Calculated properties

[RPBE] Mo monomer on Co(0001) with a quarter of the first-layer atoms replaced by Al (remark: not checked against measurements; the added element's arrangement is assumed): Ea for exchange with a surface atom = 1.408 eV
[DFT (PBEsol)] Cu/Mo(100) (single adatom) (remark: the same calculation in r2SCAN+rVV10 missed its lab check on barriers; probably depends on the cell's size): Ea for exchange with a surface atom = 1.125 eV
[r2SCAN+rVV10] W monomer on Ta(110) with a quarter of the first-layer atoms replaced by In (remark: not checked against measurements; a lower route may have been missed; the added element's arrangement is assumed): Ea for exchange with a surface atom = 0.983 eV
[r2SCAN+rVV10] single Co adatom on one pseudomorphic layer of Au grown on Ru(0001) (remark: not checked against measurements; a lower route may have been missed; the added element's arrangement is assumed): Ea for exchange with a surface atom = 0.846 eV
[r2SCAN+rVV10] Ru/Mg(0001) (single adatom) (remark: this method missed its lab check on barriers; the adatom is metastable, as it's lower once it enters or rearranges the surface; a lower route may have been missed; functionals disagree on its spin): Ea for exchange with a surface atom = 0.172 eV
[r2SCAN+rVV10] Mo/Al(100) (single adatom) (remark: this method missed its lab check on barriers; the adatom is metastable, as it's lower once it enters or rearranges the surface; functionals disagree on its spin): Ea for exchange with a surface atom = 0.172 eV
[DFT (PBEsol)] a single Ru adatom on Cu(111) with Sb in a quarter of its top layer (remark: not checked against measurements; the adatom is metastable, as it's lower once it enters or rearranges the surface; the added element's arrangement is assumed): Ea for exchange with a surface atom = 0.862 eV
[DFT (PBEsol)] isolated Ir adatom on Ir(111) with in-surface Bi at a concentration of 1/4 ML (remark: not checked against measurements; the adatom is metastable, as it's lower once it enters or rearranges the surface; it may sink or react before it hops; the added element's arrangement is assumed): Ea for exchange with a surface atom = 0.309 eV